Computed values

optB86b-vdW gives α-BeH2 in Ibam a bulk elastic modulus of 27 GPa.

optB86b-vdW gives MnSO4 in Cmcm (remark: in its own antiferromagnetic order) a net magnetization of 0.00 μB per atom.